| Crystal | Symmetry | System | Functional | Remark | Result |
|---|---|---|---|---|---|
| cubic CuIn4AlO8 | #216 | neutral vacancy on the O sublattice (VO) (next to 1 Al), 28-atom simulation cell | GGA-PBEsol | - | average DOS within approximately ±0.4 eV of the Fermi level 0.279 states/eV per atom; cell spin magnetic moment 0.000 μB; maximum spin magnetic moment on a single atom 0.000 μB |
| monoclinic ordered Zr0.5Ti0.5NbI6 | #12 | - | MS-B86bl | - | net spin moment 0.0 Bohr magnetons per atom |
| La2GaN3 | C2/c | Zn substituting for Ga, 1 in 4 | vdW-DF2 | doubtful: the moment doesn't fit the electron count, so bands are partly filled on this k-mesh | cell spin magnetic moment 0.889 μB; maximum spin magnetic moment on a single atom 0.230 μB |
| WMo2ReSe8 | Pm | sheet, 2 layers | rev-vdW-DF2 | - | work function 4.0 eV |
| ScZr2N3 | - | thin film exposing the (10-10) face, film thickness ~11 Å, {211}-oriented with respect to the parent cubic axes, C in place of the outermost N | DFT-LDA | - | average DOS within approximately ±0.2 eV of the Fermi level 0.495 states/eV per atom |
| hexagonal MgCu3Ga2 | #194 | Cd dopant on a Mg site (CdMg), on 1 of 6 sublattice sites | r2SCAN+SOC | - | average DOS within approximately ±0.4 eV of the Fermi level 0.278 states/eV per atom |
| LaAuOS | Cmme | neutral Ar interstitial, 32-atom cell | r²SCAN | - | maximum host-atom displacement 1.878 angstrom |
| triclinic ordered In0.75Al0.25P0.625As0.375 | #1 | neutral vacancy on the In sublattice (VIn) (site 2 of 6), 32 atoms per supercell, pure elements as reference | GGA-PBEsol | doubtful | formation energy E_f 3.7 eV |
| cubic ZrAuZn2 | #216 | Al dopant on a Zn site (AlZn) (next to 4 Au and 4 Zn), on 1 of 16 sublattice sites | r²SCAN | - | cell length a 6.477 angstrom; ⟨dNN⟩ (dopant site, 8-fold coordination) 2.802 angstrom; per-atom volume change ΔV/V0 0.341 % |
| monoclinic Ba3Zn2Sn2 | #12 | - | GGA-PBEsol | - | average DOS within approximately ±0.4 eV of the Fermi level 0.672 states/eV per atom |
| monoclinic CsAgS3 | #15 | - | GGA-PBEsol | without LO-TO splitting | top zone-centre optical mode 415 cm^-1 |
| XA-type Mn2FeAl | - | - | GGA-PBEsol | doubtful | average DOS within approximately ±0.2 eV of the Fermi level 1.169 states/eV per atom; average Fermi velocity 1.130 10⁵ m/s; near-EF spin polarization 91.33 %; VRH shear modulus G 81.20 GPa; VRH-averaged elastic modulus E 211.0 GPa; elastic stiffness c11 234.2 GPa |
| triclinic ordered MgSn0.25Ge0.75N2 | #1 | - | HSE | - | avg. distance from Sn to its 4 NNs 2.040 angstrom |
| Ag3SiTe4 | I-42m | Se substituting for Te, 1 in 16 | HSE | - | average DOS within approximately ±0.4 eV of the Fermi level 0.465 states/eV per atom |
| orthorhombic MgCdZnTe3 | #44 | (010) slab, 11.2-Å-thick slab | PET-OMAD-S+D3(BJ) (machine-learned potential) | - | surface energy per unit area 0.5 J/m² |
| trigonal ordered Cs0.5K0.5CdSb | #164 | neutral vacancy on the Sb sublattice (VSb), 24-atom simulation cell | DFT-LDA | doubtful | cell spin magnetic moment 0.330 μB; maximum spin magnetic moment on a single atom 0.017 μB |
| monoclinic HfTa2Te6 | #12 | ultrathin sheet, number of layers: 2 | r2SCAN+D3(BJ) | - | average DOS within approximately ±0.2 eV of the Fermi level 0.568 states/eV per atom |
| tetragonal Zr4CoPd | #124 | neutral vacancy on the Pd sublattice (VPd), 24-atom simulation cell | r²SCAN | - | average DOS within approximately ±0.4 eV of the Fermi level 1.100 states/eV per atom |
| hexagonal Ti4AuSiN2 | #187 | neutral antisite N on the Si sublattice (NSi), 32-atom simulation cell | GGA-PBEsol | - | average DOS within approximately ±0.4 eV of the Fermi level 0.481 states/eV per atom |
| monoclinic ordered CdS0.4Se0.6 | #5 | (100) slab, 9.5-Å-thick slab | r2SCAN+rVV10 | - | surface energy per unit area 0.9 J/m² |
| trigonal K2PbSnAs2 | #156 | (11-20) slab, 10.5-Å-thick slab | r²SCAN | - | calculated smallest valence-to-conduction band gap at the same k-point 0.588 eV |
| orthorhombic Ag2BiAlS4 | #31 | Pt dopant on an Ag site (PtAg), on 1 of 8 sublattice sites | r²SCAN | - | per-atom volume change ΔV/V0 -2.840 % |
| hexagonal Zr3Ti3CoS2 | #189 | - | HSE | - | bulk modulus B0 154 GPa |
| A-type Y2O3 | #164 | Mo dopant on an Y site (MoY), on 1 of 12 sublattice sites | r²SCAN | - | cell spin magnetic moment 3.002 μB |
| triclinic ordered Ta0.25Nb0.75P2 | #1 | - | MACE-MPA-0 (machine-learned potential) | - | mean atomic volume 16 Å^3/atom |
| Co4Zn | I4/m | (110) surface, 3.9 Å film | r²SCAN | - | net spin moment 1.5 Bohr magnetons per atom |
| tetragonal CaZnGa3 | #119 | - | HSE12 | - | average DOS within approximately ±0.2 eV of the Fermi level 0.162 states/eV per atom |
| tetragonal Y2ScIn2 | #127 | (100) slab, 11.7-Å-thick slab | GGA-PBEsol | - | surface energy per unit area 1.4 J/m² |
| CuAl3P2Se2 | P-4m2 | S substituting for P, 1 in 8 | r²SCAN | doubtful | cell spin magnetic moment 0.324 μB; maximum spin magnetic moment on a single atom 0.011 μB |
| cubic TiPdNiAl | #216 | (110) slab, 12.8-Å-thick slab | HSE | - | work function 4.3 eV |
| TlGa3S4 | I422 | - | GGA-PBEsol | - | mean atomic volume 22 Å^3/atom |
| RbC | Pnma | neutral H interstitial, 32-atom cell | HISS | - | calculated largest spacing between adjacent energy levels near the Fermi level 3.053 eV; calculated E_gap (HOMO-LUMO) 2.005 eV; cell spin magnetic moment 1 μB; maximum spin magnetic moment on a single atom 0.181 μB |